compound, symmetry, case, method, result
HgNaN3O6, R3, -, LDA, electron band mass 0.42 mₑ
In2Ga3Al3Sb8, P3m1, -, PET-OMat-S (machine-learned potential), arithmetic mean of the Voigt and Reuss shear moduli 23.30 GPa; E_Hill 59.13 GPa; single-crystal elastic constant C11 75.42 GPa; single-crystal elastic constant C12 30.18 GPa; single-crystal elastic constant C13 20.88 GPa; single-crystal elastic constant C33 89.27 GPa
InWTiC, P6_3mc, -, r2SCAN, DOS within ~0.2 eV of EF 0.386 states/eV per atom; arithmetic mean of the Voigt and Reuss shear moduli 111.5 GPa; E_Hill 275.4 GPa; single-crystal elastic constant C11 321.6 GPa; single-crystal elastic constant C12 84.80 GPa; single-crystal elastic constant C13 111.4 GPa
PtSnTiSe6, P312, at 2 GPa, HSE06, theoretical minimum direct band gap 0.779 eV
BiCa4Te2Br, P2, -, r2SCANh, theoretical energy gap 1.80 eV
Ga2CoFe4, R-3m, -, PBEsol, "DOS within ~0.2 eV of EF 0.802 states/eV per atom; spin polarization P close to the Fermi level -20.37 %; maximum local spin moment 2.156 μB; magnetocrystalline anisotropy K per atom (K > 0 for an easy axis) 0.067 meV/atom; volumetric magnetocrystalline anisotropy Kmc (positive for easy axis, negative for easy plane) 0.936 MJ/m³; orbital contribution to the magnetic moment of the most magnetic element 0.046 μB"
Pd2Ni7, P-62m, -, PBEsol, DOS within ~0.2 eV of EF 1.871 states/eV per atom; spin polarization P close to the Fermi level -79.81 %; arithmetic mean of the Voigt and Reuss shear moduli 38.46 GPa; E_Hill 108.7 GPa; single-crystal elastic constant C11 289.0 GPa; single-crystal elastic constant C12 222.2 GPa
C7H6N4Se, P-1, -, DD-RSH-CAM, theoretical minimum direct band gap 4.333 eV